crystal & symmetry & system & method & remark & D(E) averaged from about 0.4 eV below to about 0.4 eV above EF [states/eV per atom] \\
\hline
hexagonal Ca-Ag-Ga compound CaAg6Ga4 & P-6m2 & - & r2SCAN meta-GGA & - & 0.343 \\
Ta3Cr8Ga & P3m1 & Mo substituting for Cr (site 2 of 4), 1 in 24 & r2SCAN meta-GGA & - & 0.725 \\
tetragonal Mo-Sn compound MoSn5 & I4/mcm & - & DFT (PBEsol) & - & 0.277 \\
Hf3Pd4Si4 & Immm & - & rSCAN & - & 0.306 \\
tetragonal Mg-Pd-In compound Mg4Pd3In & P4/mmm & - & SCAN & - & 0.331 \\
tetragonal lanthanum rhodium gold antimonide (La2Rh3AuSb4) & P-4m2 & point defect Au_Sb⁰ (site 3 of 3), supercell of 30 atoms & r2SCAN meta-GGA & - & 0.491 \\
Mo3VS6Se2 & Cm & - & GFN1-xTB (tight binding) & doubtful: it relaxed to a cell whose proportions differ from the given one's by over 8% & 0.621 \\
rhombohedral W-Cr compound W4Cr9 & R-3m & - & HSE06 hybrid DFT & - & 0.678 \\
rhombohedral strontium titanium oxide (SrTi4O8) & R-3m & point defect Y_Sr, substituted fraction x = 1/4 & HSE06 hybrid DFT & - & 0.220 \\
orthorhombic La-Y-Pt-Ga compound La2YPt4Ga3 & C222 & point defect Ge_Ga (8-fold site), substituted fraction x = 1/9 & DFT (PBEsol) & - & 0.629 \\
tetragonal Ti-Ir-Al compound TiIrAl5 & P4/mmm & point defect V_Al⁰ (12-fold site), supercell of 28 atoms & HSE06 hybrid DFT & - & 0.302 \\
orthorhombic W3NbS2Se6 & Imm2 & - & r2SCAN meta-GGA & - & 0.325 \\
tetragonal sodium technetium oxide (Na4TcO5) & I4 & point defect V_Na⁰, supercell of 30 atoms & HSEsol & - & 0.268 \\
Pb2TiNbO6 & P4/mmm & - & HSE06 hybrid DFT & - & 0.226 \\
cubic yttrium boride (YB6) & Pm-3m & point defect Se_B, substituted fraction x = 1/24 & DFT (PBEsol) & - & 0.147 \\
cubic Sc-Ir-Co-In compound ScIrCoIn & F-43m & point defect Y_Sc, substituted fraction x = 1/8 & DFT (PBEsol) & - & 0.457 \\
tetragonal Rh-Sn compound RhSn2 & I4/mcm & point defect Ge_Sn, substituted fraction x = 1/16 & HSE06 hybrid DFT & - & 0.301 \\
tetragonal iron aluminum boride (Fe4Al3B2) & P4/mmm & point defect Si_Al (next to 2 Al, 4 B and 8 Fe), substituted fraction x = 1/12 & HSEsol & - & 0.147 \\
alpha-MoB2 & P6/mmm & Cu substituting for Mo, 12.5% Cu & HSE12 & - & 0.286 \\
Sr2PdZn3Ga4 & C222 & In substituting for Zn (5-fold site), 1 in 9 & HSE06 hybrid DFT & - & 0.349 \\
rhombohedral Mg-Y-Cu compound Mg4YCu2 & R-3m & point defect C_i⁰, supercell of 28 atoms & DFT (PBEsol) & - & 0.386 \\
rhombohedral Sc-Ru-Pd-Ga compound Sc4Ru2PdGa & R-3m & point defect Ir_Ru, substituted fraction x = 1/8 & BEEF-vdW & - & 0.551 \\
TiMoSe3Te & P3m1 & As substituting for Se (site 2 of 3), 1 in 12 & r2SCAN meta-GGA & - & 0.445 \\
α-SnO & P4/nmm & - & r2SCAN meta-GGA & - & 0.039 \\